DFT-PBEsol gives Ta3VS10 (Pm) a mean distance from the S site to its first shell of neighbours of 2.497 Å.

DFT-PBEsol predicts that TaVS5 (Pm) has a mean distance from the S site to its first shell of neighbours of 2.378 Å.

DFT-PBEsol gives Sr2MgB2S6 (C2/m) a mean distance from the S site to its first shell of neighbours of 1.811 Å.

DFT-PBEsol gives In6S7 (P21/m) a mean distance from the S site to its first shell of neighbours of 2.654 Å.